{"formula": "AgInBi", "sg": "F-43m", "xc": "r2SCAN+SOC", "average volume per atom [Å3/atom]": 27}
{"formula": "MoV4(0001) surface", "sg": "R-3m, rhombohedral", "case": "13.0 Å thick film", "xc": "DFT (LDA)", "WF [eV]": 4.1}
{"formula": "IrCoCu2Al6", "sg": "P3m1", "case": "neutral Co-on-Al antisite (next to 6 Al, 3 Co and 3 Cu), 40-atom cell", "xc": "DFT-r2SCAN", "density of states N(E) averaged over approximately E_F ± 0.4 eV [states/eV per atom]": 0.290, "degree of spin polarisation around E_F [%]": -7.17, "maximum atom-resolved spin moment [Bohr magnetons]": 1.991}
{"formula": "CoGa3Ni2(110) surface", "sg": "P4/mmm, tetragonal", "case": "8.0 Å thick film", "xc": "DFT-r2SCAN", "density of states N(E) averaged over approximately E_F ± 0.2 eV [states/eV per atom]": 0.546}
{"formula": "La5SnZn2", "sg": "I4/mcm, tetragonal", "xc": "DFT-HSE06", "density of states N(E) averaged over approximately E_F ± 0.4 eV [states/eV per atom]": 0.913}
{"formula": "Mn2Rh3Sb", "sg": "P-3m1, trigonal", "case": "Mn-site vanadium, substitution level 1/12", "xc": "DFT-PBEsol", "substitutional energy [eV]": 0.3}
{"formula": "SScSe(100) surface", "sg": "P-1, triclinic", "case": "7.4 Å thick film", "xc": "DFT-r2SCAN", "electron affinity [eV]": 3.9}
{"formula": "F5InZn", "sg": "C2/c, monoclinic", "case": "V(F)[0] defect (site 2 of 3), pure-element reservoirs, 28-atom supercell", "xc": "DFT-PBEsol", "defect formation enthalpy ΔH_f [eV]": 4.5}
{"formula": "LaScAgGa", "sg": "F-43m", "xc": "DFT-PBEsol", "average volume per atom [Å3/atom]": 23}
{"formula": "Hf5Fe4Ga", "sg": "P4/mmm", "xc": "DFT-PBEsol", "remark": "doubtful", "degree of spin polarisation around E_F [%]": 50.87}
{"formula": "CSc4Se3", "sg": "Cmmm, orthorhombic", "case": "V(C)[0] defect, pure-element reservoirs, 32-atom supercell", "xc": "rev-vdW-DF2", "remark": "doubtful: it includes the strain energy of another functional's geometry", "defect formation enthalpy ΔH_f [eV]": 2.0}
{"formula": "CaGaI3", "sg": "C2/m, monoclinic", "xc": "DFT-PBEsol", "average volume per atom [Å3/atom]": 39}
{"formula": "Zn4As2Se", "sg": "Cmcm", "case": "Al substituting for Zn (4-fold site), 1 in 16", "xc": "DFT-r2SCAN", "calculated maximum gap around the Fermi energy [eV]": 0.788, "calculated ε(lowest unoccupied) − ε(highest occupied) [eV]": 0.000}
{"formula": "MoNiP", "sg": "Pnma, orthorhombic", "case": "Cr(Mo) defect, substitution level 1/8", "xc": "DFT-HSE06", "density of states N(E) averaged over approximately E_F ± 0.4 eV [states/eV per atom]": 0.408, "degree of spin polarisation around E_F [%]": 7.64, "net spin magnetization integrated over the cell [Bohr magnetons]": 5.868, "maximum atom-resolved spin moment [Bohr magnetons]": 3.432}
{"formula": "MgN2V(11-20) surface", "sg": "R-3m, rhombohedral", "case": "8.7 Å thick film", "xc": "PBEsol+DMFT", "calculated bandgap [eV]": 0.0}
{"formula": "Ni8Sb(001) surface", "sg": "I4/mmm, tetragonal", "case": "5.4 Å thick film", "xc": "MVS", "remark": "doubtful", "density of states N(E) averaged over approximately E_F ± 0.2 eV [states/eV per atom]": 1.542, "degree of spin polarisation around E_F [%]": -80.69}